Simulation summary

[r²SCAN+rVV10] 4H-polytype SiC, (0001) surface with bilayer steps, remaining dangling bonds terminated by H, reaction C2H4(g) → C2H4* (addition to dangling bonds; one C atom bonds to each site) at two neighbouring atoms of a step's edge (bare C and bare C), lateral cell area of 2.62 nm² (remark: a structure isn't fully relaxed; its electronic state is in doubt): C-C distance at the transition state (a bond that the reaction forms, shorter of two) = 2.23 Å, C-C distance at the transition state (a bond that the reaction forms, longer of two) = 3.51 Å, lower bound on the imaginary frequency of the transition state = 339 1/cm
[r²SCAN+rVV10] bare (110) face of molybdenum, reaction C2F3O* → CF3* + CO* at a full inhibitor layer of CF3COOH (bound by CF3COOH → C2OF3* + O* + ½ H2; 3.9 per nm²), slab cell with a surface area of 1.54 nm²: C-C separation in the transition state, bond broken in the reaction = 2.16 Å, lower bound on the imaginary frequency of the transition state = 241 1/cm, zero-point energy change from the reactant state to the transition state = -0.06 eV